wurtzite-type ZnO with lithium substituted on 25% and indium on 25% of the cation sites, 0 GPa, Zn$_{24}$Li$_{12}$In$_{12}$O$_{48}$ quasirandom supercell, single configuration; r2SCAN+rVV10 (remark: not checked against measurements); electromechanical coupling kt² 24.5 %
pair of In$_2$S$_3$ monolayers isostructural with α-In$_2$Se$_3$ and stacked as AbBcA (lower, fourfold side down) and BaCcB (upper, fourfold side up), site letters run upward through the stack, cations lowercase and anions uppercase; optB86b-vdW (remark: not checked against measurements; a layer's own planes slip at some shifts, so it may keep its form only by symmetry; sensitive to the choice of valence shells); interlayer spacing between the facing atomic planes 2.895 Å
amorphous phase of In-Ga-Zn-O with 10:1:1 cation stoichiometry, O atom (of a hydroxyl; neighbours In at 2.08 Å (which has 5 O), In at 2.13 Å (6 O); H at 0.970 Å; 0.97 Å from the defect) at interstitial H (charge +1; as a hydroxyl; nearest metals In at 2.5 Å, In at 2.7 Å, Ga at 2.7 Å, In at 2.8 Å and In at 2.9 Å), 1 eV line broadening, absolute energy scale set by the measured peak of ZnO; r2SCAN with half a core hole (remark: such values missed their lab check; a learned potential made the glass; includes a lasting rearrangement of the glass); onset of the O K-edge absorption (where the cross-section reaches 0.25 Mb) 533.55 eV; centroid of the O K-edge absorption (over 528 to 548 eV) 540.23 eV; peak energy of the O K-edge absorption (1st of 3 peaks) 535.2 eV; peak energy of the O K-edge absorption (2nd of 3 peaks) 540.3 eV; peak energy of the O K-edge absorption (3rd of 3 peaks) 547.2 eV
butanal adsorbed on TiN(111), with a full layer of O in the places of the next N, and H on one O in three, non-dissociative adsorption, θ = 1.08 nm⁻²; r2SCAN+rVV10 (remark: an idealized termination; at best metastable, as a reacted form is lower in r2SCAN+rVV10); deformation energy of the surface 0.04 eV; deformation energy of the adsorbate 0.04 eV; interaction energy of the deformed adsorbate and surface -0.87 eV; nonlocal dispersion term of the adsorption energy -0.35 eV
amorphous phase of In-Ga-Zn-O with 4:1:1 cation stoichiometry, In atom (bonded to 5 O; 2.47 Å from the defect) at interstitial H (charge +1; as a hydroxyl; nearest metals Zn at 2.4 Å, In at 2.5 Å, In at 2.6 Å, In at 2.7 Å and In at 2.7 Å); LAK on r2SCAN geometries (remark: such values missed their lab check, which had only other elements; a learned potential made the glass); quadrupole coupling C_Q of ¹¹⁵In 231 MHz
H-elimination step cyclo[CH$_2$CH$_2$CH$_2$CH$_2$CH$_2$CH$_2$CHCH]* → cyclo[CH$_2$CH$_2$CH$_2$CHCH$_2$CH$_2$CHCH]* + H* on an Ir(111) slab; rev-vdW-DF2 (remark: this method missed its lab check); activation barrier from the adsorbed reactant 0.84 eV; energy of the transition state relative to the gas-phase reactant -0.82 eV
amorphous phase of In-Ga-Zn-O with 2:1:2 cation stoichiometry, O atom (neighbours In at 2.07 Å (which has 5 O), Zn at 2.08 Å (4 O), In at 2.11 Å (6 O), In at 2.18 Å (6 O)), pristine structure from quench run 4, 1 eV line broadening, absolute energy scale set by the measured peak of ZnO; r2SCAN with half a core hole (remark: such values missed their lab check; a learned potential made the glass); onset of the O K-edge absorption (where the cross-section reaches 0.25 Mb) 531.85 eV; centroid of the O K-edge absorption (over 528 to 548 eV) 538.57 eV; peak energy of the O K-edge absorption (1st of 2 peaks) 533.9 eV; peak energy of the O K-edge absorption (2nd of 2 peaks) 537.8 eV
a-HfO$_2$ with an OH site density of 6.7 sites/nm², reaction C3H9OSi* + H2O → C3H10OSi + OH* at a full inhibitor layer of (dimethylamino)trimethylsilane (bound by SiMe3(NMe2) + H* → SiC3H9* + C2H7N; 2.5 per nm²), surface cell area 1.19 nm²; optB88-vdW//r2SCAN+rVV10 (remark: r2SCAN+rVV10 missed its lab check on layers' densities and losses; one patch of a glass that a learned potential made); activation barrier (from the adsorbed state) 1.07 eV; transition-state energy (relative to the separated reactants) 0.12 eV; reaction energy (from the separated reactants to the adsorbed products) -0.14 eV; reaction energy (from the separated reactants to the separated products) 0.60 eV; desorption energy of the gaseous product 0.74 eV
reaction Si(CH3)2(OCH(CH2N(CH3)2)(CH3))* → Si(CH3)(OCH(CH2N(CH3)2)(CH3))* + CH3* on Cu(111); RPBE//rev-vdW-DF2; activation barrier from the adsorbed reactant 1.11 eV
SiMe3Cl adsorbed on 4H-SiC(0001), with one H on each top Si atom, non-dissociative adsorption, θ = 1.02 nm⁻²; ωB97M-V//r2SCAN+rVV10 (remark: not checked against measurements); adsorption energy (negative if bound) -0.36 eV
gas-phase dissociative electron attachment e⁻ + SiCpCl → SiCp + Cl⁻; B2GP-PLYP-D3(BJ)//ωB97X-D3(BJ) (remark: not checked against measurements); thermochemical threshold energy at 0 K 0.99 eV
amorphous Ta2O5 with 4.7 OH per nm², reaction O-H* + MoCl5 → O-MoCl4* + HCl at a full inhibitor layer of acetylacetone (enol) (bound by Hacac + OH* → C5H7O2* + H2O; 3.1 per nm²), less one molecule per cell,, 1.27 nm² cell; optB88-vdW//r2SCAN+rVV10 (remark: not checked against measurements; one patch of a glass that a learned potential made; the slab has a lower form); transition-state energy (relative to the separated reactants) -0.89 eV; activation barrier (from the adsorbed state) 0.65 eV; shift of the transition-state energy by the inhibitor (inhibited less uninhibited surface, each at its best site) 1.21 eV; reaction energy (from the separated reactants to the adsorbed products) -1.83 eV; reaction energy (from the separated reactants to the separated products) -1.42 eV